Calculated properties

Al self-diffusion along the coherent interface of Al(111) with Ti-terminated TiN(111), matched at 1:1 surface cells, rotated by 0°, TiN strained by -5.6% and -5.6% | PBEsol (remark: the same calculation in r2SCAN missed its lab check; an idealized interface) | energy required to form an Al vacancy: 0.76 eV
bare Ru(0001), C atom (in C3H9Si; bonded to 3 H and Si) of reacted SiHMe3 (split into C3H9Si (on Ru) and H (on Ru)), coverage 0.99 per nm² | RPBE ΔSCF on r2SCAN+rVV10 geometries (remark: not checked against measurements; other products may be lower) | core-level C 1s binding-energy shift (relative to C bonded to 3 H and Si in gaseous SiHMe3, after adding the adsorbate-free surface's work function): -1.40 eV